Crystal; Symmetry; System; Theory; Remark; Energy of substitution [eV]
Al2 As1 P1; Pm; tellurium incorporated on the arsenic sublattice (Te_As) (site 2 of 3), 1/6 substitution; SevenNet-0 (machine-learned potential); -; 0.43
hexagonal Li3Sb; P63/mmc; cadmium incorporated on the lithium sublattice (Cd_Li) (9-fold site), 1/18 substitution; DFT (PBEsol); -; 1.22
Sr3Ge2As4; P21/c; S substituting for As (site 2 of 4), 1 in 16; DFT (PBEsol); -; -0.98
osmium selenide (OsSe2); Pa-3; sulfur incorporated on the selenium sublattice (S_Se), 1/16 substitution; DFT (PBE); -; -0.24
C1 Ce1 Mo2 Si2; Cmmm; lutetium incorporated on the cerium sublattice (Lu_Ce), ε_biaxial = +1%, strain plane (110) in the ordered-cell basis, doping level 1/4; PET-OMat-S (machine-learned potential); -; 0.54
indium gallium antimonide (In2GaSb3); Cm; tellurium incorporated on the antimony sublattice (Te_Sb) (next to 2 Ga and 2 In), 1/15 substitution; rev-vdW-DF2; doubtful: it includes the strain energy of another functional's geometry; -0.23
CdCuGe; Ima2; Bi substituting for Ge, 1 in 8; DFT (PBEsol); -; 0.22
O4 Si1 Sn1; Cmmm; fluorine incorporated on the oxygen sublattice (F_O) (4-fold site), 1/16 substitution; SevenNet-l3i5+D3(BJ) (machine-learned potential); -; -0.19
Br1 Cl1 Cs2; R-3m; iodine incorporated on the bromine sublattice (I_Br), 1/7 substitution; DFT (PBE); -; 0.49
Al8 S1 Se7; Pm; antimony incorporated on the selenium sublattice (Sb_Se) (site 5 of 7), 1/14 substitution; DFT-LDA; -; 2.61
In4 S3 Se1; Pm; iodine incorporated on the sulfur sublattice (I_S) (site 1 of 3), 1/12 substitution; PET-MAD-S 1.6 (machine-learned potential); doubtful: it relaxed to a cell whose proportions differ from the given one's by over 8%; 0.73
Pt5Au3 intermetallic; I4/mmm; palladium incorporated on the gold sublattice (Pd_Au) (next to 4 Au and 8 Pt), 1/12 substitution; PET-OMat-S (machine-learned potential); -; -0.20